First-principles data

DFT-r2SCAN predicts that the (102) surface of Sr3Mg8Cr(PO4)8 (space group P-1) has a specific surface energy of 0.55 J/m².